| formula | symmetry | theory | result |
|---|---|---|---|
| Cs2K2IrO4 | C2/m, #12 | r2SCAN meta-GGA | hole effective mass along a direction 13° from [101] 32 m0 |
| Zn2VO4 | Imma, #74 | r2SCAN+U | effective mass of holes in the a direction 2.3 m0; effective mass of holes in the b direction 14 m0; c-axis hole mass mh,c 25 m0 |
| Rb2NaNp3O12 | R-3m, #166 | r2SCAN meta-GGA | ab-plane hole mass 5.7 m0; c-axis hole mass mh,c 19 m0 |
| C13H13F2NO5 | P-1 | r2SCAN+rVV10 | hole effective mass at 9° from the normal to the ac plane 7.6 m0; hole effective mass at 6 degrees from the crystallographic a direction 10 m0 |
| BaBi2Se4 | Cmcm, #63 | r2SCAN+rVV10 | c-axis hole mass mh,c 0.46 m0; effective mass of holes in the a direction 0.99 m0; effective mass of holes in the b direction 1.7 m0 |
| Li2BaPtCl8 | P-1, #2 | r2SCAN+rVV10 | hole effective mass at 16° from the b axis 2.3 m0; hole effective mass mh* at 14° from the (100) normal 2.7 m0; effective mass of holes at 17° to the ab-plane normal 9.3 m0 |
| C4H12N2NiO6S2 | P21/c | r2SCAN+rVV10 | hole effective mass at 22 degrees from the crystallographic a direction 4.8 m0; effective mass of holes in the b direction 6.2 m0; hole effective mass along a direction 14° from [101] 17 m0 |
| BaMnFeF7 | P21/c, #14 | r2SCAN+U | hole effective mass along a direction 20° from [101] 18 m0; effective mass of holes in the b direction 24 m0 |
| NaLiHg2Cl6 | R-3, #148 | r2SCAN+rVV10 | ab-plane hole mass 1.6 m0; c-axis hole mass mh,c 18 m0 |
| Li2CoBr4 | P2/m, #10 | r2SCAN+U | effective mass of holes in the b direction 0.55 m0; effective mass of holes in the [101] direction 6.7 m0 |
| C28H32ClCuN8S4 | I-4, #82 | r2SCAN+rVV10 | ab-plane hole mass 32 m0; c-axis hole mass mh,c 24 m0 |
| Ga2S3 | P6122, #178 | r2SCAN meta-GGA | ab-plane hole mass 3.1 m0; c-axis hole mass mh,c 0.54 m0 |
| YZnNpO6 | P-31c, #163 | r2SCAN meta-GGA | ab-plane hole mass 4.8 m0; c-axis hole mass mh,c 6.1 m0 |
| NaSbBr2Cl4 | P42/m, #84 | r2SCAN+rVV10 | ab-plane hole mass 6.5 m0; c-axis hole mass mh,c 22 m0 |
| NaSn(HPO4)F | Pnma, #62 | r2SCAN+rVV10 | effective mass of holes in the b direction 0.54 m0; effective mass of holes in the a direction 1.6 m0; c-axis hole mass mh,c 50 m0 |
| Sr2Zn7F18 | P-1 | r2SCAN meta-GGA | hole effective mass at 7° from the b axis 6.2 m0; hole effective mass along a direction 23° from [111] 10 m0; hole effective mass along a direction 6° from [10−1] 16 m0 |